Calculated properties

Mo1 Se6 Te2 W3 (space group No. 187) by r2SCAN meta-GGA -> Kurtz–Perry effective second-harmonic generation coefficient dKP 2.65 pm/V, largest nonlinear optical coefficient d with fundamental and second harmonic polarised in the same direction 3.83 pm/V, Miller's ratio 0.002 pm/V
SbO2F (space group Cc) by r2SCAN meta-GGA -> Kurtz–Perry effective second-harmonic generation coefficient dKP 6.23 pm/V, largest nonlinear optical coefficient d with fundamental and second harmonic polarised in the same direction 11.6 pm/V, Miller's ratio 0.357 pm/V
Cd2 Mg1 Se4 Zn1 (space group No. 82) by r2SCAN meta-GGA -> Kurtz–Perry effective second-harmonic generation coefficient dKP 15.4 pm/V, largest nonlinear optical coefficient d with fundamental and second harmonic polarised in the same direction 21.0 pm/V, Miller's ratio 0.142 pm/V
Mg2 S1 Te1 (space group No. 122) by r2SCAN meta-GGA -> Kurtz–Perry effective second-harmonic generation coefficient dKP 3.43 pm/V, largest nonlinear optical coefficient d with fundamental and second harmonic polarised in the same direction 4.69 pm/V, Miller's ratio 0.079 pm/V
O4 Sn1 Zr1 (space group No. 119) by r2SCAN meta-GGA -> Kurtz–Perry effective second-harmonic generation coefficient dKP 1.23 pm/V, largest nonlinear optical coefficient d with fundamental and second harmonic polarised in the same direction 1.67 pm/V, Miller's ratio 0.048 pm/V
O10 Sn3 Ti2 (space group No. 35) by r2SCAN meta-GGA -> Kurtz–Perry effective second-harmonic generation coefficient dKP 0.12 pm/V, largest nonlinear optical coefficient d with fundamental and second harmonic polarised in the same direction 0.21 pm/V, Miller's ratio 0.002 pm/V
Bi1 Mg3 Sb1 (space group No. 156) by r2SCAN meta-GGA -> Kurtz–Perry effective second-harmonic generation coefficient dKP 7.82 pm/V, largest nonlinear optical coefficient d with fundamental and second harmonic polarised in the same direction 11.2 pm/V, Miller's ratio 0.005 pm/V
Cd1 Mg2 Se2 Te1 (space group No. 36) by r2SCAN meta-GGA -> Kurtz–Perry effective second-harmonic generation coefficient dKP 6.28 pm/V, largest nonlinear optical coefficient d with fundamental and second harmonic polarised in the same direction 11.9 pm/V, Miller's ratio 0.087 pm/V
Cd1 Mg1 Se2 (space group No. 115) by r2SCAN meta-GGA -> Kurtz–Perry effective second-harmonic generation coefficient dKP 10.2 pm/V, largest nonlinear optical coefficient d with fundamental and second harmonic polarised in the same direction 13.9 pm/V, Miller's ratio 0.140 pm/V
Ca1 Ge1 N2 (space group No. 122) by r2SCAN meta-GGA -> Kurtz–Perry effective second-harmonic generation coefficient dKP 6.94 pm/V, largest nonlinear optical coefficient d with fundamental and second harmonic polarised in the same direction 9.48 pm/V, Miller's ratio 0.094 pm/V
Al2 Ca4 Mg1 O14 Si3 (space group No. 1) by r2SCAN meta-GGA -> Kurtz–Perry effective second-harmonic generation coefficient dKP 0.28 pm/V, largest nonlinear optical coefficient d with fundamental and second harmonic polarised in the same direction 0.50 pm/V, Miller's ratio 0.050 pm/V
Al7 Te10 (space group No. 155) by r2SCAN meta-GGA -> Kurtz–Perry effective second-harmonic generation coefficient dKP 6.51 pm/V, largest nonlinear optical coefficient d with fundamental and second harmonic polarised in the same direction 9.43 pm/V, Miller's ratio 0.030 pm/V